First-principles data

Within rVV10, monoclinic BiAsSe (C2/m) (under 2 GPa) (remark: without LO-TO splitting) is found to have a highest phonon wavenumber at q = 0 (without LO–TO splitting) of 202 cm⁻¹.
tetragonal B2NP (I-42d) (biaxially strained by -3.6% in the (001) plane, cell otherwise fixed) was studied in HSE, where its calculated Eg equals 3.11 eV.